[r2SCAN+rVV10] ZnO(10-10) (wurtzite, clean surface), B atom (in BCl2; bonded to 2 Cl, and to O of the surface) of reacted BCl3 (split into BCl2 (on O and Zn) and Cl (on Zn)), coverage 0.75 per nm² (remark: other products may be lower): min. B-Cl bond distance = 1.75 angstrom, longest B–Cl bond = 1.82 angstrom, bond length between adsorbate B and surface O = 1.33 angstrom, vertical distance above the highest heavy atom of the adsorbate-free surface = 1.4 angstrom